an adlayer of CH3O on Al/Cu-terminated η2-CuAl(001) (axes b < c < a), 1.23 nm² cell; rev-vdW-DF2; Φ(θ = 0.8 nm⁻²): 3.81 eV; adsorbate Bader charge, averaged over the adlayer, at 0.8 adsorbates/nm²: -0.93 e